Simulation summary

With PET-MAD-S 1.6 (machine-learned potential), we obtain for K3ZnF6 [P-1, no. 2] (remark: without LO-TO splitting) a highest Γ-point phonon frequency of 485 1/cm.
With PET-MAD-S 1.6 (machine-learned potential), we obtain for AgMgTe<sub>2</sub> [Amm2] (remark: without LO-TO splitting) a highest Γ-point phonon frequency of 217 1/cm.
Calculations on ZnRhV [P4/nmm] (-3% biaxial strain in (001), no Poisson relaxation) with DFT-HSE06 (remark: without LO-TO splitting) yield a highest Γ-point phonon frequency of 396 1/cm.
With DFT-PBEsol, we obtain for RhGaLi<sub>2</sub>O<sub>4</sub> [P2/m] (keeping the Li<sub>2</sub>InRhO<sub>4</sub> lattice) (remark: without LO-TO splitting) a highest Γ-point phonon frequency of 508 1/cm.
With PET-OMat-S (machine-learned potential), we obtain for Be2CuGaTe4 [I-42m, no. 121] (remark: without LO-TO splitting) a highest Γ-point phonon frequency of 459 1/cm.
Calculations on Sn<sub>2</sub>Ge<sub>5</sub>Si [P3m1] (uniaxially strained by +3% along [0001]) with DFT-PBEsol (remark: without LO-TO splitting) yield a highest Γ-point phonon frequency of 350 1/cm.
With DFT-PBEsol, we obtain for Sn<sub>5</sub>Ge<sub>2</sub>Si<sub>3</sub> [R3m] (remark: without LO-TO splitting) a highest Γ-point phonon frequency of 355 1/cm.
With vdW-DF3-opt2, we obtain for rhombohedral selenium [R-3] (remark: without LO-TO splitting) a highest Γ-point phonon frequency of 207 1/cm. Experiment gives Se (trigonal, P3121) a highest zone-centre phonon of 237 cm⁻¹ (A1 Raman).